Computed values

compound	space group	case	functional	remark	result
monoclinic ZrO2	P21/c	Mo on Zr's site, charge 0, spin 1, about C1 symmetry, nucleus: O with 1 Mo at 2.16 Å and 3 Zr at 2.16 to 2.27 Å, 2.16 Å from the atom with the most spin	r²SCAN on HSE06 geometries	in a test radical the isotropic part was over 25% off the all-electron value	isotropic ¹⁷O hyperfine constant A<sub>iso</sub> -2.59 MHz; A<sub>dip</sub>(¹⁷O) (A∥ = A<sub>iso</sub> + 2A_dip) 1.95 MHz
indium gallium zinc oxide (InGaZnO<sub>4</sub>)	P2/m	lithium replacing zinc complexed with a fluorine interstitial, Ga and Zn ordered in rows, charge -1, spin 1/2, about C1 symmetry, nucleus: O with 1 Ga at 1.86 Å and 2 Zn at 1.98 to 2.03 Å, 2.31 Å from the atom with the most spin	DD-PBE0 on HSE06 geometries	-	isotropic ¹⁷O hyperfine constant A<sub>iso</sub> -57.1 MHz; A<sub>dip</sub>(¹⁷O) (A∥ = A<sub>iso</sub> + 2A_dip) -37.0 MHz; ¹⁷O quadrupole coupling constant 3.61 MHz; integrated spin magnetization in the atom's Voronoi volume 0.216 electrons
monoclinic HfO<sub>2</sub>	-	carbon replacing oxygen complexed with magnesium replacing hafnium, charge 0, spin 1, on the O site with 3 Hf at a mean 2.08 Å, about C1 symmetry, nucleus: O with 3 Hf at 2.02 to 2.11 Å, 2.73 Å from the atom with the most spin	DFT-HSE06	the ground state is unsure	isotropic ¹⁷O hyperfine constant A<sub>iso</sub> -8.58 MHz; A<sub>dip</sub>(¹⁷O) (A∥ = A<sub>iso</sub> + 2A_dip) -3.11 MHz; integrated spin magnetization in the atom's Voronoi volume 0.042 electrons; PAW-sphere s spin population of the atom 0.002 electrons; local p-channel spin population (PAW-sphere projection) 0.028 electrons
alpha-quartz SiO2	P3221	Tc on Si's site, charge +1, spin 1, about C2 symmetry, nucleus: O with 2 Si at 1.60 to 1.62 Å, 4.1 Å from the atom with the most spin, mean of 2 alike	PBEsol on HSE06 geometries	-	isotropic ¹⁷O hyperfine constant A<sub>iso</sub> -1.10 MHz; A<sub>dip</sub>(¹⁷O) (A∥ = A<sub>iso</sub> + 2A_dip) -0.39 MHz; ¹⁷O quadrupole coupling constant -4.96 MHz; integrated spin magnetization in the atom's Voronoi volume 0.004 electrons
corundum (Al<sub>2</sub>O<sub>3</sub>)	-	chlorine replacing oxygen complexed with chlorine replacing oxygen, charge +1, spin 1/2, about C1 symmetry, nucleus: O with 4 Al at 1.80 to 2.01 Å, 1.8 Å from the atom with the most spin	DD-PBE0 on HSE06 geometries	this charge is never the stable one	isotropic ¹⁷O hyperfine constant A<sub>iso</sub> -56.7 MHz; A<sub>dip</sub>(¹⁷O) (A∥ = A<sub>iso</sub> + 2A_dip) -5.36 MHz; integrated spin magnetization in the atom's Voronoi volume 0.037 electrons
wurtzite ZnO	-	copper replacing zinc complexed with magnesium replacing zinc, charge +1, spin 1, about C1 symmetry, nucleus: O with 1 Cu at 1.90 Å and 3 Zn at 2.04 to 2.05 Å, 1.9 Å from the atom with the most spin	DD-PBE0 on HSE06 geometries	-	isotropic ¹⁷O hyperfine constant A<sub>iso</sub> -22.6 MHz; A<sub>dip</sub>(¹⁷O) (A∥ = A<sub>iso</sub> + 2A_dip) -20.8 MHz; ¹⁷O quadrupole coupling constant -5.42 MHz; integrated spin magnetization in the atom's Voronoi volume 0.271 electrons
HfZrO4	Pc	W on Hf's site next to Y on Zr's site, polar orthorhombic phase, Hf and Zr in alternate (001) planes, charge -1, spin 1, about C1 symmetry, nucleus: O with 1 W at 2.08 Å, 2 Zr at 2.14 to 2.25 Å and 1 Hf at 2.26 Å, 2.08 Å from the atom with the most spin	DFT-HSE06	-	isotropic ¹⁷O hyperfine constant A<sub>iso</sub> 0.68 MHz; A<sub>dip</sub>(¹⁷O) (A∥ = A<sub>iso</sub> + 2A_dip) 2.66 MHz; ¹⁷O quadrupole coupling constant -2.59 MHz; asymmetry parameter of the electric-field-gradient (EFG) tensor 0.41; integrated spin magnetization in the atom's Voronoi volume 0.062 electrons; local p-channel spin population (PAW-sphere projection) 0.016 electrons
beta-Ga<sub>2</sub>O<sub>3</sub>	-	nitrogen replacing oxygen complexed with zinc replacing gallium, charge +2, spin 1, on the Ga site with 4 O at a mean 1.84 Å and the O site with 3 Ga at a mean 1.91 Å, about C1 symmetry, nucleus: O with 1 N at 1.27 Å and 1 Ga at 2.05 Å, 1.27 Å from the atom with the most spin	r²SCAN on HSE06 geometries	the ground state is unsure; in a test radical the isotropic part was over 25% off the all-electron value	isotropic ¹⁷O hyperfine constant A<sub>iso</sub> -32.6 MHz; A<sub>dip</sub>(¹⁷O) (A∥ = A<sub>iso</sub> + 2A_dip) 19.0 MHz
HfSiO<sub>4</sub>	I4<sub>1</sub>/amd	aluminum replacing silicon complexed with a hydrogen interstitial, charge +1, spin 1/2, about C1 symmetry, nucleus: O with 1 Si at 1.64 Å and 2 Hf at 2.17 to 2.31 Å, 2.77 Å from the atom with the most spin	DD-PBE0 on HSE06 geometries	-	isotropic ¹⁷O hyperfine constant A<sub>iso</sub> -4.31 MHz; A<sub>dip</sub>(¹⁷O) (A∥ = A<sub>iso</sub> + 2A_dip) -4.11 MHz; ¹⁷O quadrupole coupling constant -2.39 MHz; integrated spin magnetization in the atom's Voronoi volume 0.021 electrons
rutile (TiO<sub>2</sub>)	-	molybdenum replacing titanium, charge 0, spin 1, about C2h symmetry, nucleus: O with 2 Ti at 1.96 to 2.00 Å and 1 Mo at 1.97 Å, 1.97 Å from the atom with the most spin, mean of 2 alike	r²SCAN on HSE06 geometries	in a test radical the isotropic part was over 25% off the all-electron value	isotropic ¹⁷O hyperfine constant A<sub>iso</sub> 0.35 MHz; A<sub>dip</sub>(¹⁷O) (A∥ = A<sub>iso</sub> + 2A_dip) -3.30 MHz
cubic Y2O3	Ia-3	vacancy of O next to a vacancy of Y, charge 0, spin 1/2, on the Y site with 6 O at a mean 2.28 Å, about C1 symmetry, nucleus: O with 3 Y at 2.14 to 2.19 Å, 3.27 Å from the atom with the most spin	PBEsol on HSE06 geometries	this charge is never the stable one	isotropic ¹⁷O hyperfine constant A<sub>iso</sub> -3.19 MHz; A<sub>dip</sub>(¹⁷O) (A∥ = A<sub>iso</sub> + 2A_dip) -8.08 MHz; ¹⁷O quadrupole coupling constant -1.93 MHz; integrated spin magnetization in the atom's Voronoi volume 0.056 electrons